| Compound | System | Theory | Remark | Initial-state O 1s core-level shift (CLS) from the mean O binding energy in the defect-free film [eV] | Initial-state oxygen 1s core-electron binding energy minus that of the same atom without the defect [eV] |
|---|---|---|---|---|---|
| amorphous InGaZnO4 (cooled at 3 K/ps) | O atom (bonded to 2 In and 1 Ga; 3.78 Å from the defect) at an O vacancy (charge 0; the missing O was bonded to 1 Ga and 3 Zn; nearest metals Ga at 1.6 Å, Zn at 1.8 Å, Zn at 1.8 Å, Zn at 3.1 Å and Ga at 3.4 Å) | r²SCAN | not checked against measurements; a learned potential made the glass; with the core hole its sign may differ | 0.19 | -0.06 |